Computed values

| formula | case | theory | remark | result |
|---|---|---|---|---|
| bare TiN(100) | reaction Ru(EtCp)2 → C14H17Ru* + H* (by C-H scission, on the surface's metal atoms; Ru(EtCp)2 = bis(ethylcyclopentadienyl)ruthenium) at a full inhibitor layer of 1-octanethiol (bound by OctSH → C8H17S* + ½ H2; 5.6 per nm²), 1.78 nm² cell, gas at 10 Pa | transition-state theory on optB88-vdW//r2SCAN+rVV10 | not checked against measurements; from a constrained structure, not a true saddle; its electronic state is in doubt; with estimated vibrations | activation energy for reaction out of the adsorbed state from the Arrhenius equation at 250 °C 7.00 eV; log10 of the rate constant from the adsorbed state in s⁻¹ at 250 °C -53.9 |
| OH-terminated amorphous Al₂O₃ (7.2 OH nm⁻²) | reaction O-H* + Ru(EtCp)(NC4H4) → O-Ru(NC4H4)* + EtCpH (Ru(EtCp)(NC4H4) = (ethylcyclopentadienyl)(pyrrolyl)ruthenium), 1.11 nm² periodic slab, gas held at 10 Pa | transition-state theory on HSE06-D3(BJ)//r2SCAN+rVV10 | r2SCAN+rVV10 missed its lab check on sticking probabilities; a lower path may exist; one patch of a glass that a learned potential made; the slab has a lower form | log10 of the rate constant from the adsorbed state in s⁻¹ at 250 °C -15.3 |
| bare Cu(111) surface | reaction [C3H7O]* + Ru(EtCp)2 → EtCp* + [C3H7O]Ru(EtCp) (Ru(EtCp)2 = bis(ethylcyclopentadienyl)ruthenium) at a full inhibitor layer of isopropanol (bound by iPrOH → C3H7O* + ½ H2; 3.4 per nm²), less one molecule per cell,, 1.48 nm² periodic slab, gas held at 10 Pa | transition-state theory on r2SCAN+rVV10 | not checked against measurements; a lower path may exist; an inhibitor lifts off the surface, over an unknown barrier; from a constrained structure, not a true saddle; the true top may be higher; with estimated vibrations | log10 of the net rate per site in s⁻¹ at 150 °C, ignoring competing reactions -27.4; log10 of the net rate per site in s⁻¹ at 250 °C, ignoring competing reactions -22.3; log10 of the net rate per site in s⁻¹ at 350 °C, ignoring competing reactions -18.8 |
| amorphous HfO2 with 6.7 OH per nm² | reaction O-H* + HfCpCl3 → O-Hf(C5H5)Cl2* + HCl (HfCpCl3 = trichloro(cyclopentadienyl)hafnium) at a full inhibitor layer of bis(dimethylamino)dimethylsilane (bound by SiMe2(NMe2)2 + H* → SiC4H12N* + C2H7N; 1.7 per nm²), 1.19 nm² cell | ωB97M-V//r2SCAN+rVV10 | not checked against measurements; from a constrained structure, not a true saddle; one patch of a glass that a learned potential made; the top may be a constrained point on the way into the layer | TS energy relative to separated reactants -0.59 eV; ΔE‡ shift of the TS level by the inhibitor (inhibited − uninhibited, best site on each) 0.58 eV |